MgZnCd2Te4 (Amm2) by DFT-r2SCAN => mean electronic dielectric constant ε_∞ 6.899, static refractive index n(0) averaged over directions 2.627
strontium aluminum niobate (Fm-3m) by DFT-HSE06 => mean atomic volume 11.7 Å^3/atom
aluminum monoxide (I4/mmm) by PBEsol+D3(BJ)-ATM => mean atomic volume 12.7 Å^3/atom
ZrSc2N2 (Immm) by TPSS => near-Fermi-level density of states (DOS, window half-width ≈ 0.4 eV) 0.480 states/eV per atom
TiAl2BaO6 (R-3) by DFT-HSE06 => calculated smallest direct gap 5.106 eV
InNiAuPd (Pmmm) by HSEsol+SOC => calculated E_gap 0.00 eV
PtRh3La2 (R-3m) by DFT-PBEsol => calculated E_gap 0.00 eV
WFeB4 (Immm) by PET-OMat-S (machine-learned potential) => B_0 279 GPa
SrH2PbO2BrCl (Cm), +2% uniaxial strain along [100] by DFT-r2SCAN => lattice constant a 11.67 angstrom, b 4.009 angstrom, lattice parameter c 7.291 angstrom, D_calc 4.866 g/cm³, average nearest-neighbour interatomic distance 1.781 angstrom, minimum first-shell coordination distance d_min of Sr 2.486 angstrom
RuNbSi (P-6m2), +2% biaxial strain in the (10-10) plane by DFT-HSE06 => mean atomic volume 14.9 Å^3/atom
TiGe3C4 (P3m1) by GLLB-SC => hole conductivity effective mass (directional harmonic mean) 0.516 m_0
Ga6TiMg (P4/mmm) by DFT-PBEsol => lowest zone-center optical phonon frequency (negative if imaginary) 78.96 cm^-1, phonon-limited basal-plane resistivity at 300 K 22.54 μΩ-cm, phonon-limited resistivity along the c axis at 300 K 18.99 μΩ-cm, λ_e-ph 0.612, mean free path of electrons at 300 K 5.734 nm